First-principles data

DFT (r2SCAN) predicts that Sn2GeSi (P-4m2) (-1.5% biaxial strain in the (001) plane) has an E_strained − E_unstrained of 4.363 meV per atom and a half-trace of the in-plane stress tensor (compression negative) of -1.644 GPa.